Relaxed structures from a DFT study of Ga on Bi's site in BiSbTe3 (P2/m)

They can include metastable forms and reference structures, such as a clean host or a free molecule. Learned potentials proposed many of the starting structures, and made any amorphous part.

A periodic cell (Bi9GaSb10Te30, charge -2), relaxed in DD-RSH-CAM:
50
Lattice="-7.5259 8.6777 0.0044 5.0161 4.3389 10.3884 2.5098 8.6777 -10.3928" pbc="T T T"
Sb 1.341 10.862 -8.365
Bi -2.522 13.092 -8.346
Te 0.117 8.678 -6.711
Te 0.089 13.034 -6.715
Te -3.776 15.24 -6.68
Te 3.742 10.822 -6.639
Te -1.218 6.494 -3.757
Te -1.218 10.838 -3.756
Te -1.199 15.164 -3.753
Te 2.424 8.68 -3.702
Te -5.122 13.014 -3.693
Te 2.445 13.024 -3.677
Bi -2.48 17.304 -2.051
Sb 1.222 6.475 -2.016
Bi -2.514 8.669 -2.026
Sb -6.327 10.843 -1.997
Sb 1.271 10.846 -1.999
Bi -2.542 12.929 -1.961
Bi 5.121 13.022 -1.959
Sb 1.254 15.141 -2.012
Te 0.006 4.332 -0.028
Te -3.792 6.527 -0.029
Te -7.461 8.67 0.018
Te 0.004 8.669 -0.017
Te -3.782 10.816 -0.016
Te 3.756 10.833 -0.011
Te 0.016 13.019 -0.035
Te -3.765 15.178 -0.011
Te 3.773 15.184 -0.012
Te -0.002 17.36 0.003
Sb -1.296 6.577 1.995
Ga -5.043 8.707 1.993
Bi 2.505 8.684 2.035
Sb -1.309 10.801 1.969
Sb 6.384 10.885 1.999
Bi 2.513 13.017 2.01
Sb -1.242 15.186 1.97
Bi 2.45 4.297 2.064
Te -2.495 8.678 3.607
Te 1.198 6.509 3.745
Te 5.116 8.638 3.664
Te 1.216 10.849 3.726
Te -2.428 12.972 3.66
Te 1.214 15.191 3.725
Te 3.79 6.497 6.636
Te -3.731 10.835 6.622
Te -0.096 8.702 6.686
Te -0.096 13.018 6.696
Bi 2.448 8.717 8.422
Sb -1.283 10.836 8.382

A periodic cell (Bi9GaSb10Te30), relaxed in HSE06:
50
Lattice="-7.5259 8.6777 0.0044 5.0161 4.3389 10.3884 2.5098 8.6777 -10.3928" pbc="T T T"
Sb 1.289 10.839 -8.423
Bi -2.447 13.094 -8.435
Te -3.594 15.564 -7.042
Te 0.098 8.676 -6.757
Te 0.111 12.955 -6.765
Te 3.746 10.86 -6.628
Te -1.22 6.513 -3.685
Te -1.232 10.834 -3.704
Te -5.105 13.048 -3.651
Te -1.219 19.467 -3.72
Te 2.413 8.676 -3.641
Te 2.372 12.993 -3.643
Te -1.284 15.087 -3.632
Sb -6.341 10.806 -2.107
Sb 1.234 6.508 -1.96
Bi -2.488 8.653 -1.992
Sb 1.221 10.846 -2.012
Bi -2.52 12.987 -1.972
Bi 5.13 12.998 -1.988
Sb 1.243 15.116 -1.973
Bi -2.531 17.356 -1.96
Te -3.765 6.461 -0.062
Te -0.002 4.334 0.007
Te 3.751 6.491 0.031
Te -0.005 8.654 0.037
Te 3.748 10.856 0.014
Te -0.027 12.969 0.049
Te 3.756 15.163 0.01
Te -0.007 17.347 0.014
Te -3.969 10.488 0.328
Sb -1.234 6.497 1.922
Sb 6.307 10.952 1.857
Sb -1.254 10.863 2.037
Sb -1.227 15.235 2.041
Bi 2.508 4.356 2.052
Bi 2.518 8.709 2.066
Bi 2.466 13.061 2.075
Ga -4.774 9.072 2.501
Te 1.167 6.505 3.713
Te -2.432 8.649 3.696
Te 5.145 8.705 3.66
Te -2.42 12.994 3.689
Te 1.202 15.251 3.737
Te 1.2 10.847 3.763
Te 3.83 6.473 6.625
Te -0.126 8.605 6.747
Te -0.077 12.99 6.721
Bi 2.476 8.714 8.449
Sb -1.292 10.788 8.391
Te -2.522 12.985 10.323

A periodic cell (Bi9GaSb10Te30), relaxed in DD-RSH-CAM:
50
Lattice="-7.5259 8.6777 0.0044 5.0161 4.3389 10.3884 2.5098 8.6777 -10.3928" pbc="T T T"
Sb 1.29 10.836 -8.418
Bi -2.45 13.093 -8.415
Te -3.604 15.533 -6.985
Te 0.099 8.672 -6.731
Te 0.111 12.956 -6.742
Te 3.754 10.858 -6.604
Te -1.227 6.512 -3.708
Te 2.409 8.679 -3.666
Te -1.237 10.838 -3.741
Te 2.38 12.997 -3.662
Te -5.107 13.059 -3.685
Te -1.289 15.088 -3.651
Sb -6.336 10.813 -2.116
Sb 1.237 6.51 -1.967
Bi -2.493 8.66 -2.003
Sb 1.22 10.844 -2.017
Bi -2.535 12.976 -1.98
Bi 5.113 12.999 -2
Sb 1.24 15.123 -1.98
Bi -2.534 17.352 -1.973
Te -3.775 6.473 -0.053
Te 0.001 4.333 0.006
Te 3.755 6.489 0.03
Te -0.004 8.658 0.035
Te 3.746 10.858 0.014
Te -0.028 12.971 0.044
Te 3.753 15.166 0.015
Te -0.002 17.345 0.016
Te -3.957 10.514 0.311
Sb -1.234 6.497 1.93
Sb 6.309 10.944 1.872
Sb -1.251 10.857 2.041
Sb -1.229 15.23 2.045
Bi 2.512 4.356 2.061
Bi 2.52 8.707 2.076
Bi 2.472 13.06 2.085
Ga -4.791 9.044 2.481
Te 1.172 6.505 3.745
Te -2.434 8.643 3.708
Te 5.148 8.709 3.689
Te -2.413 12.987 3.714
Te 1.207 10.849 3.795
Te 1.206 15.255 3.769
Te 3.818 6.485 6.604
Te -3.731 10.792 6.644
Te -0.115 8.609 6.725
Te -0.075 12.994 6.691
Bi 2.474 8.708 8.438
Sb -1.286 10.79 8.382
Te -2.501 12.988 10.328
